DFT results

[HSE] interstitial H near the interface of amorphous ZrO2 on amorphous Al2O3, 2.7 Å into the amorphous Al2O3 from interface 1, bonded to 1 O at charge +1, bonded to 1 Al at charge -1 (remark: one site in one model; a metastable level; this method missed its lab check; includes rebonding): unrelaxed trap level (0 → -1, initial-state geometry) above the valence band top of amorphous ZrO2 = 4.82 eV, E_relax after vertical transition (0 → -1) = 2.44 eV, unrelaxed trap level (-1 → 0, initial-state geometry) above the valence band top of amorphous ZrO2 = 0.39 eV, E_relax after vertical transition (-1 → 0) = 1.98 eV, total mass-weighted displacement, 0/-1 = 10.0 amu^½ Å
[HSE] V_O defect in the interface region of a-ZrO2 on a-SiO2, layer: amorphous ZrO2, distance from interface 1: 2.7 Å, bonded atoms: 3 Zr (remark: one site in one model; the glass itself may hold the carrier; includes a wider rearrangement of the stack; not converged with the cell's size; this method missed its lab check): unrelaxed trap level (0 → +1, initial-state geometry) above the valence band top of amorphous ZrO2 = 3.67 eV, E_relax after vertical transition (0 → +1) = 0.99 eV, total mass-weighted displacement, +1/0 = 3.5 amu^½ Å